First-principles data

With ωB97M-V/SMD//B3LYP-D4 with no outer waters, we obtain for the aqueous [Cu(C₄H₅NO₄)(H₂O)]⁻ ion (T-shaped, singlet, ligand bound by 1 amine N and 1 carboxyl O; ligand, in any protonation state: L-aspartate) a WBI(Cu–N_amine) of 0.25, a WBI(Cu–O_carboxyl) of 0.07 and a Cu–OH2 Wiberg bond index of 0.17.
With ωB97M-V/SMD//B3LYP-D4 with no outer waters, we obtain for [Cu(C₃H₅NO₂S)(H₂O)₃] in water (square pyramidal, doublet, ligand bound by 1 amine N and 1 thiol S; ligand, in any protonation state: L-cysteinate) a WBI(Cu–N_amine) of 0.26, a Wiberg bond order from Cu to the ligand's thiol S of 0.51, a lowest Wiberg index between copper and an aqua ligand of 0.06 and a largest Cu–O(water) Wiberg bond index of 0.15.